DFT results

With harmonic transition-state theory on RPBE//rev-vdW-DF2, we obtain for the elementary step Ir(acac)(CO)2* → Ir(CH3C(O)CC(CH3)O)(CO)2* + H* on NH-precovered Ir(111) (3.7 NH/nm²) (1.61 nm² cell, acac: acetylacetonate) (remark: the layer has a lower arrangement that the search missed; the barrier may be far too high, as the path may not begin at the reactant's lowest pose; the search may have missed a lower arrangement of the layer; may be too fast, as any rise to the separated fragments isn't counted) a log10 of the rate constant of the forward reaction in s⁻¹ at 200 °C of -2.6, a log10 of the rate constant of the forward reaction in s⁻¹ at 300 °C of 0.1, a log10 of the rate constant of the forward reaction in s⁻¹ at 400 °C of 1.9 and a decadic logarithm of the reactive sticking coefficient at 300 °C in the absence of blocking by the layer of -15.7.
Calculations on the loss of one O atom from adsorbed CFO to the Ru(0001) surface, leaving CF* and O*, at an oxygen precoverage of 9.8 atoms per nm² (1.02 nm² cell) with harmonic transition-state theory on rev-vdW-DF2 (remark: this method missed its lab check on clean surfaces' barriers; the barrier may be too high, as the path starts above the reactants' lowest state; the layer rearranges into a higher form than its reference, and a lower one may exist) yield a log10 of the rate constant of the forward reaction in s⁻¹ at 200 °C of -4.3, a log10 of the rate constant of the forward reaction in s⁻¹ at 300 °C of -1.3, a log10 of the rate constant of the forward reaction in s⁻¹ at 400 °C of 0.8 and a log₁₀(k_−1/s⁻¹), reverse step, per site with θ = 1 for each reacting adsorbate, T = 300 °C of -0.7.
With harmonic transition-state theory on RPBE//rev-vdW-DF2, we obtain for the reaction Mo((CH3)3CN)2(N(CH3)2)2* → Mo((CH3)3CN)2(CH3NCH2)(N(CH3)2)* + H* on Mo/Si-terminated tetragonal MoSi2(110) (remark: the reactant is unbound in this method, so this means little) a log10 of the rate constant of the forward reaction in s⁻¹ at 200 °C of 9.9, a log10 of the rate constant of the forward reaction in s⁻¹ at 300 °C of 10.5 and a log10 of the rate constant of the forward reaction in s⁻¹ at 400 °C of 10.9.
Calculations on the reaction W((CH3)3CN)2(N(CH3)2)2* → W(CH3C(CH2)(CH3)N)((CH3)3CN)(N(CH3)2)2* + H* on Si-terminated tetragonal WSi2(112) with harmonic transition-state theory on r2SCAN+rVV10//rev-vdW-DF2 (remark: the same calculation in rev-vdW-DF2 missed its lab check on barriers) yield a log10 of the rate constant of the forward reaction in s⁻¹ at 200 °C of -3.8, a log10 of the rate constant of the forward reaction in s⁻¹ at 300 °C of -0.9, a log10 of the rate constant of the forward reaction in s⁻¹ at 400 °C of 1.2 and a log₁₀(k_−1/s⁻¹), reverse step, per site with θ = 1 for each reacting adsorbate, T = 300 °C of -6.7.
With harmonic transition-state theory on optB88-vdW//rev-vdW-DF2, we obtain for the dissociation of adsorbed HCN into adsorbed CH and N on Pt(111) (remark: the same calculation in rev-vdW-DF2 missed its lab check on barriers) a log10 of the rate constant of the forward reaction in s⁻¹ at 200 °C of -3.9, a log10 of the rate constant of the forward reaction in s⁻¹ at 300 °C of -1.0, a log10 of the rate constant of the forward reaction in s⁻¹ at 400 °C of 1.0, a log₁₀(k_−1/s⁻¹), reverse step, per site with θ = 1 for each reacting adsorbate, T = 300 °C of -3.6 and a log10 of the reaction probability per gas-surface collision at 300 °C of -8.6.
Calculations on the NiSi2(111) surface reaction CH2CHCH2* → CH2CCH2* + H* (Si-terminated slab, 2.6 at./nm² of preadsorbed Si) (1.15 nm² cell) with harmonic transition-state theory on RPBE//rev-vdW-DF2 (remark: the surface itself rearranges) yield a log10 of the rate constant of the forward reaction in s⁻¹ at 200 °C of 0.4, a log10 of the rate constant of the forward reaction in s⁻¹ at 300 °C of 2.8, a log10 of the rate constant of the forward reaction in s⁻¹ at 400 °C of 4.6 and a log₁₀(k_−1/s⁻¹), reverse step, per site with θ = 1 for each reacting adsorbate, T = 300 °C of 0.2.
Calculations on the reaction SiClCH3* → CH3* + SiCl* on Ni/Si-terminated NiSi(010) (axes b < a < c) with harmonic transition-state theory on optB88-vdW//rev-vdW-DF2 (remark: the same calculation in rev-vdW-DF2 missed its lab check on barriers) yield a log10 of the rate constant of the forward reaction in s⁻¹ at 200 °C of 4.1, a log10 of the rate constant of the forward reaction in s⁻¹ at 300 °C of 5.6, a log10 of the rate constant of the forward reaction in s⁻¹ at 400 °C of 6.6 and a log₁₀(k_−1/s⁻¹), reverse step, per site with θ = 1 for each reacting adsorbate, T = 300 °C of 3.6.
Calculations on Al(CH3CH(CH2)CH3)3* → Al(CH3CH(CH2)CH3)2* + CH3CH(CH2)CH3* on the Al/Ru-terminated RuAl(110) surface with harmonic transition-state theory on RPBE//rev-vdW-DF2 yield a log10 of the rate constant of the forward reaction in s⁻¹ at 200 °C of 13.0, a log10 of the rate constant of the forward reaction in s⁻¹ at 300 °C of 13.1, a log10 of the rate constant of the forward reaction in s⁻¹ at 400 °C of 13.1, a log₁₀(k_−1/s⁻¹), reverse step, per site with θ = 1 for each reacting adsorbate, T = 300 °C of 8.2 and a log10 of the reaction probability per gas-surface collision at 300 °C of -5.3.
With harmonic transition-state theory on optB88-vdW//rev-vdW-DF2, we obtain for the elementary step Mo((CH3)3CN)2(N(CH3)2)2(ads) → Mo((CH3)3CN)2(N(CH3)2)(ads) + N(CH3)2(ads) on CO-precovered Mo(110) (9.1 CO nm⁻²) (1.75 nm² cell) (remark: the same calculation in rev-vdW-DF2 missed its lab check on clean surfaces' barriers; may be too fast, as any rise to the separated fragments isn't counted) a log10 of the rate constant of the forward reaction in s⁻¹ at 200 °C of 12.7, a log10 of the rate constant of the forward reaction in s⁻¹ at 300 °C of 12.7 and a log10 of the rate constant of the forward reaction in s⁻¹ at 400 °C of 12.8.
With harmonic transition-state theory on r2SCAN+rVV10//rev-vdW-DF2, we obtain for Al(CH2CHCH2)(CH3)* dissociation to Al(CH3)* + CH2CHCH2* on Ni2Al3(10-11)-Al (remark: the same calculation in rev-vdW-DF2 missed its lab check on barriers) a log10 of the rate constant of the forward reaction in s⁻¹ at 200 °C of 7.1, a log10 of the rate constant of the forward reaction in s⁻¹ at 300 °C of 8.1, a log10 of the rate constant of the forward reaction in s⁻¹ at 400 °C of 8.8 and a log₁₀(k_−1/s⁻¹), reverse step, per site with θ = 1 for each reacting adsorbate, T = 300 °C of 2.6.
With harmonic transition-state theory on optB88-vdW//rev-vdW-DF2, we obtain for the reaction SiH3N(CH3)2* → SiH2N(CH3)2* + H* on Si-terminated CoSi2(111) precovered with 1.3 iPr-amd per nm² (1.49 nm² cell, iPr-amd: N,N'-diisopropylacetamidinate) (remark: the same calculation in rev-vdW-DF2 missed its lab check on clean surfaces' barriers; it may split as it lands; may be too fast, as any rise to the separated fragments isn't counted) a log10 of the rate constant of the forward reaction in s⁻¹ at 200 °C of 6.5, a log10 of the rate constant of the forward reaction in s⁻¹ at 300 °C of 7.6 and a log10 of the rate constant of the forward reaction in s⁻¹ at 400 °C of 8.3.
With harmonic transition-state theory on RPBE//rev-vdW-DF2, we obtain for the reaction Si2Cl6* → 2 SiCl3* on Si-terminated IrSi(011) (axes b < a < c) precovered with 5.1 F per nm² (1.57 nm² cell) (remark: only an estimate, as no saddle converged; may be too fast, as any rise to the separated fragments isn't counted; the reactant is unbound in this method, so this means little) a log10 of the rate constant of the forward reaction in s⁻¹ at 200 °C of -19.0, a log10 of the rate constant of the forward reaction in s⁻¹ at 300 °C of -13.4 and a log10 of the rate constant of the forward reaction in s⁻¹ at 400 °C of -9.5.
With harmonic transition-state theory on r2SCAN+rVV10//rev-vdW-DF2, we obtain for the bond-breaking step (CH3)2NNH2* → CH3N(CH2)NH2* + hydrogen adatom on rhodium (111) with a preadsorbed NH density of 7.9 nm⁻² (1.01 nm² cell) (remark: the same calculation in rev-vdW-DF2 missed its lab check on clean surfaces' barriers; the barrier may be too high, as the path starts above the reactants' lowest state; the slab's lower magnetic state isn't used; may be too fast, as any rise to the separated fragments isn't counted) a log10 of the rate constant of the forward reaction in s⁻¹ at 200 °C of 0.8, a log10 of the rate constant of the forward reaction in s⁻¹ at 300 °C of 2.9, a log10 of the rate constant of the forward reaction in s⁻¹ at 400 °C of 4.3 and a decadic logarithm of the reactive sticking coefficient at 300 °C in the absence of blocking by the layer of -7.5.
Calculations on the reaction Cu(hfac)2* → Cu(hfac)* + hfac* on Al-terminated θ-CuAl2(001) precovered with 1.6 CH3CH(CH2)CH3 per nm² (1.83 nm² cell, hfac: hexafluoroacetylacetonate) with harmonic transition-state theory on rev-vdW-DF2 (remark: this method missed its lab check on clean surfaces' barriers; the surface itself rearranges; an adsorbed state may be short-lived; it may split as it lands; the layer has a lower arrangement that the search missed; the saddle has no imaginary mode on a rigid slab; may be too fast, as any rise to the separated fragments isn't counted) yield a log10 of the rate constant of the forward reaction in s⁻¹ at 200 °C of 12.4, a log10 of the rate constant of the forward reaction in s⁻¹ at 300 °C of 12.4 and a log10 of the rate constant of the forward reaction in s⁻¹ at 400 °C of 12.4.
With harmonic transition-state theory on optB88-vdW//rev-vdW-DF2, we obtain for CNH2* dissociation into NH2* and C* on the Al-terminated NiAl(100) surface (remark: the same calculation in rev-vdW-DF2 missed its lab check on barriers) a log10 of the rate constant of the forward reaction in s⁻¹ at 200 °C of 9.6, a log10 of the rate constant of the forward reaction in s⁻¹ at 300 °C of 10.3, a log10 of the rate constant of the forward reaction in s⁻¹ at 400 °C of 10.7 and a log₁₀(k_−1/s⁻¹), reverse step, per site with θ = 1 for each reacting adsorbate, T = 300 °C of -9.3.
Calculations on the reaction Zr(MeCp)2* + H* → Zr(MeCp)* + MeCpH* on Si-terminated ZrSi2(021) (axes c < a < b) (MeCpH: 1-methylcyclopentadiene) with harmonic transition-state theory on optB88-vdW//rev-vdW-DF2 (remark: the same calculation in rev-vdW-DF2 missed its lab check on barriers; the saddle is only one stage's, and another may be higher; DFT didn't follow the whole path) yield a base-10 logarithm of the per-site forward rate constant in s⁻¹ at 200 °C and unit coverages of -8.9, a base-10 logarithm of the per-site forward rate constant in s⁻¹ at 300 °C and unit coverages of -5.0, a base-10 logarithm of the per-site forward rate constant in s⁻¹ at 400 °C and unit coverages of -2.3 and a log₁₀(k_−1/s⁻¹), reverse step, per site with θ = 1 for each reacting adsorbate, T = 300 °C of -4.5.
Calculations on the reaction Hf(N(CH3)2)(NH3)(Cp)* → Hf(HN(CH3)2)(NH2)(Cp)* on Hf/N-terminated HfN(100) with harmonic transition-state theory on RPBE//rev-vdW-DF2 (remark: only an estimate, as no saddle converged) yield a log10 of the rate constant of the forward reaction in s⁻¹ at 200 °C of 3.5, a log10 of the rate constant of the forward reaction in s⁻¹ at 300 °C of 5.3, a log10 of the rate constant of the forward reaction in s⁻¹ at 400 °C of 6.5 and a lg(k_rev/s⁻¹) at 300 °C of 2.2.
Calculations on the reaction NH* → H* + N* on Al/Co-terminated CoAl(110) precovered with 6.6 AlCl per nm² (0.91 nm² cell) with harmonic transition-state theory on RPBE//rev-vdW-DF2 (remark: the barrier may be too high, as the path starts above the reactants' lowest state; the layer rearranges into a higher form than its reference, and a lower one may exist) yield a log10 of the rate constant of the forward reaction in s⁻¹ at 200 °C of -3.3, a log10 of the rate constant of the forward reaction in s⁻¹ at 300 °C of -0.3, a log10 of the rate constant of the forward reaction in s⁻¹ at 400 °C of 1.7 and a log₁₀(k_−1/s⁻¹), reverse step, per site with θ = 1 for each reacting adsorbate, T = 300 °C of -0.4.
With harmonic transition-state theory on RPBE//rev-vdW-DF2, we obtain for the reaction NbBr5* → NbBr4* + Br* on Si-terminated NbSi2(10-12) precovered with 6.5 CH3 per nm² (1.53 nm² cell) (remark: the surface itself rearranges; includes a transfer of charge that depends on the cell, and is probably overstated; it may split as it lands; the barrier may be far too high, as the path may not begin at the reactant's lowest pose; the layer rearranges into a higher form than its reference, and a lower one may exist; may include a further rebuilding of the surface; only an estimate, as no saddle converged; may be too fast, as any rise to the separated fragments isn't counted) a log10 of the rate constant of the forward reaction in s⁻¹ at 200 °C of -22.9, a log10 of the rate constant of the forward reaction in s⁻¹ at 300 °C of -17.2 and a log10 of the rate constant of the forward reaction in s⁻¹ at 400 °C of -13.1.
With harmonic transition-state theory on RPBE//rev-vdW-DF2, we obtain for the reaction Ti(N(CH3)2)2Cl2* → Ti(N(CH3)2)2Cl* + Cl* on Si-terminated C54-TiSi2(111) precovered with 8.8 Si per nm² (1.36 nm² cell) (remark: DFT didn't follow the whole path; may be too fast, as any rise to the separated fragments isn't counted; the reactant is unbound in this method, so this means little) a log10 of the rate constant of the forward reaction in s⁻¹ at 200 °C of 11.3, a log10 of the rate constant of the forward reaction in s⁻¹ at 300 °C of 11.7 and a log10 of the rate constant of the forward reaction in s⁻¹ at 400 °C of 12.0.
Calculations on the reaction Ta((CH3)3CN)(N(CH3)2)3(NH2)* + H* → Ta((CH3)3CN)(N(CH3)2)2(NH2)* + HN(CH3)2* on N-terminated ε-TaN(10-11) with harmonic transition-state theory on RPBE//rev-vdW-DF2 (remark: only an estimate, as no saddle converged; further bonds break past the saddle) yield a base-10 logarithm of the per-site forward rate constant in s⁻¹ at 200 °C and unit coverages of -7.2, a base-10 logarithm of the per-site forward rate constant in s⁻¹ at 300 °C and unit coverages of -3.6, a base-10 logarithm of the per-site forward rate constant in s⁻¹ at 400 °C and unit coverages of -1.1 and a log₁₀(k_−1/s⁻¹), reverse step, per site with θ = 1 for each reacting adsorbate, T = 300 °C of -14.2.
With harmonic transition-state theory on RPBE//rev-vdW-DF2, we obtain for the reaction Al(dmap)(CH3)* → Al(CH3)* + dmap* on Al/Cu-terminated η2-CuAl(001) (axes b < c < a) (dmap: 1-dimethylamino-2-propoxide) (remark: DFT didn't follow the whole path) a log10 of the rate constant of the forward reaction in s⁻¹ at 200 °C of 4.2, a log10 of the rate constant of the forward reaction in s⁻¹ at 300 °C of 5.8, a log10 of the rate constant of the forward reaction in s⁻¹ at 400 °C of 6.9 and a log₁₀(k_−1/s⁻¹), reverse step, per site with θ = 1 for each reacting adsorbate, T = 300 °C of 7.3.